## hexagonal Cu₅RhCa₆As₆ (No. 189), (10-12)-oriented surface
r²SCAN results
workfunction: 3.52 eV

## cubic MoN (No. 221), (111)-oriented surface
r²SCAN results
workfunction: 5.13 eV
experimental value: MoN (phase not stated): work function 5.33 eV (capacitor top electrode material)

## orthorhombic Ni₂CoB (No. 62), (021)-oriented surface
r²SCAN results
workfunction: 4.85 eV

## FeCo (Fd-3m), (331) surface
r²SCAN results
workfunction: 4.45 eV

## rhombohedral HfLa₄N₅ (No. 166), (10-14)-oriented surface
r²SCAN results
workfunction: 2.37 eV

## orthorhombic Ga₂Ni₃Si₄ (No. 71), (101)-oriented surface, NM calculation
r²SCAN results
workfunction: 4.86 eV

## B20 RhSi (No. 198), (110)-oriented surface
r²SCAN results
workfunction: 5.07 eV

## CaLaGe3 (Cmcm), (131) surface
GGA-PBEsol results
workfunction: 3.64 eV

## tetragonal AgCuPd₂ (No. 123), (104)-oriented surface
r²SCAN+rVV10 results
workfunction: 5.01 eV

## Zr3WRe5 (R-3m), (10-11) surface
r²SCAN results
workfunction: 3.58 eV

## trigonal Rh₃Mg₂Sc (No. 164), (0001)-oriented surface
r²SCAN results
workfunction: 4.19 eV

## trigonal Sc₂O (No. 164), (01-11)-oriented surface
r²SCAN+rVV10 results
workfunction: 3.27 eV

## Ta2Co2AlGe (P-4m2), (113) surface
r²SCAN results
workfunction: 4.45 eV

## tetragonal Rh₂SrGe₂ (No. 139), (103)-oriented surface
r²SCAN results
workfunction: 3.77 eV

## tetragonal Rh₂NiScB (No. 123), (111)-oriented surface, NM calculation
r²SCAN results
workfunction: 4.84 eV

## Sc2Os (Pnma), (210) surface
r²SCAN results
workfunction: 3.54 eV

## rhombohedral Hf₃N (No. 166), (10-11)-oriented surface
r²SCAN results
workfunction: 3.59 eV

## PbY2O2 (I4/mmm), (102) surface
r²SCAN results
workfunction: 3.12 eV

## MoSi2-type PdZr₂, (110)-oriented surface
r²SCAN results
workfunction: 3.75 eV

## C14 Ru₂Y, (11-22)-oriented surface
r²SCAN results
workfunction: 3.62 eV

## orthorhombic FeReP (No. 62), (112)-oriented surface, NM calculation
r²SCAN results
workfunction: 4.61 eV

## cubic PbPd₂Sm (No. 225), (111)-oriented surface
r²SCAN results
workfunction: 4.25 eV

## cubic Zn₃Ni (No. 221), (221)-oriented surface, NM calculation
r²SCAN results
workfunction: 4.52 eV

## trigonal Zr₂SrCN₂ (No. 164), (01-16)-oriented surface
r²SCAN results
workfunction: 2.63 eV